DFT-PBE predicts that NiIr in Fd-3m has a spin polarization around the Fermi energy of -23.82 % and a largest single-site spin moment (m_max) of 0.676 Bohr magnetons.
DFT-PBE predicts that Ga₅AlN₆ in Cm, no. 8 (+3% (100) biaxial strain) has a me* of 0.16 m₀.
PET-OMat-S+D3(BJ) (machine-learned potential) predicts that ordered Ga₀.₅Al₀.₅Sb in Cm, no. 8 has a G_Hill of 29.38 GPa, a Young's modulus (Voigt–Reuss–Hill average) of 73.74 GPa, a Hill-averaged Poisson ratio of 0.255, a Vickers hardness HV from an empirical formula of 4.436 GPa, a polycrystalline longitudinal sound velocity of 4.282 km/s and a vt (polycrystal) of 2.456 km/s. Experimentally, Ga0.5Al0.5Sb (alloy, F-43m) has a Knoop hardness of 335 kgf/mm², or 3.29 GPa (polycrystal).
DFT-PBE predicts that ordered Mg₀.₅Zn₀.₅Se₀.₇₅Te₀.₂₅ in Cm, no. 8 (remark: without LO-TO splitting) has a highest-frequency Γ mode without LO–TO splitting of 289 cm^-1.
DFT-PBEsol gives Li₂Sr₂CTe in Pmn2₁, no. 31 (under uniaxial strain of +1.6% in the [100] direction) a theoretical minimum direct band gap of 0.654 eV.
DFT (LDA) gives Cd₂BeSe₃ in P3m1, no. 156 a me* of 0.10 m₀.
DFT-PBEsol gives AuNi₂ in I4/mmm, no. 139 (ferromagnetic) a formation enthalpy of 0.11 eV atom⁻¹.
GFN1-xTB (tight binding) predicts that TiIn₃N₄ in Pm-3m, no. 221 has a lowest zone-center optical phonon frequency (negative if imaginary) of -284.5 cm^-1.
WC gives ZrVMo2Si4 in Pmm2 (on the lattice of ZrTiMo2Si4) an electronic density of states near the Fermi level (within about 0.2 eV) of 0.601 states/eV per atom.
DFT-PBE gives MoSn2 in P6222 (+1.6% biaxial strain in the (0001) plane) a mean atomic volume of 20.3 Å3/atom.
DFT-PBE gives an atomically thin sheet of WSTe (remark: doubtful) an electron affinity (EA) of 2.97 eV.
DFT-PBE predicts that B20 iron monosilicide ((111) in-plane biaxial strain of +1%, no out-of-plane cell relaxation) has a mean nearest-neighbour (NN) spacing of 2.283 angstrom, a minimum first-shell coordination distance d_min of Si of 2.272 angstrom and a longest Si–neighbour distance in the first coordination sphere of 2.787 angstrom.
PET-MAD-S 1.6 (machine-learned potential) predicts that Hf₂SiN₄ in Fd-3m, no. 227 (+1% (111) biaxial strain) has a mean atomic volume of 11.6 Å3/atom.
DFT-PBE predicts that beta-InGaO₃ (at 10 GPa) has a me* of 0.22 m₀.
DFT-PBE predicts that ordered Sn₁.₅Ge₀.₅SiN₄ in Pm, no. 6 ((100) in-plane biaxial strain of +2%, no out-of-plane cell relaxation) has an elastic strain energy of 9.798 meV atom⁻¹ and a mean in-plane stress (negative in compression) of 5.787 GPa.
LAK predicts that BiGe₂InTe₅ in P3m1, no. 156 (remark: doubtful: it includes the strain energy of another functional's geometry) has a formation enthalpy of -0.07 eV atom⁻¹.